| Formula | Case | Functional | Remark | Fraction of electrons reflected into a different band |
|---|---|---|---|---|
| CsCl-type NiAl(110) with an ordered adlayer of one O atom per primitive surface cell | primitive surface cell | r²SCAN | not checked against measurements; the layer's order was imposed; the layer has no moiré or disorder to scatter from | 0.08 |
| Al-terminated C15 Al2Y(111) with a flat, clean surface | cut with its top layer 1.70 Å above the next (Y) layer, primitive surface cell | r²SCAN | not checked against measurements | 0.15 |
| Al/Nb-terminated A15 Nb3Al(100) with a flat, clean surface | primitive surface cell | r²SCAN | not checked against measurements | 0.36 |
| Si/Ti-terminated FeB-type TiSi(001) with a flat, clean surface | cut with its top layer 1.13 Å above the next (Si/Ti) layer, primitive surface cell | r²SCAN | not checked against measurements | 0.07 |
| Al/Sc-terminated L12 Al3Sc(110) with a flat, clean surface | primitive surface cell | r²SCAN | not checked against measurements | 0.15 |
| O/fcc Rh(111) (ordered, one O atom per 1×1 cell) | primitive surface cell | r²SCAN | not checked against measurements; the layer's order was imposed; the layer has no moiré or disorder to scatter from | 0.35 |
| Al-terminated fluorite PtAl2(111) with a flat, clean surface | cut with its top layer 0.85 Å above the next (Pt) layer, primitive surface cell | r²SCAN | not checked against measurements | 0.33 |
| flat, uncovered (112) face of MoSi2 in the C11b structure, ending in a layer of Si atoms | cut with its top layer 0.65 Å above the next (Mo) layer, primitive surface cell | r²SCAN | not checked against measurements | 0.03 |
| Al-terminated Cmmm Al2Ti(001) with a flat, clean surface | primitive surface cell, with the a axis shorter than b | r²SCAN | not checked against measurements | 0.07 |
| clean Al-terminated IrAl(100) surface (CsCl-type structure) | primitive surface cell | r²SCAN | not checked against measurements | 0.00 |
| atomically smooth, adsorbate-free OsSi(110) with the CsCl structure | primitive surface cell | r²SCAN | not checked against measurements | 0.31 |
| Al/Zr-terminated D023 Al3Zr(110) with a flat, clean surface | primitive surface cell | r²SCAN | not checked against measurements | 0.26 |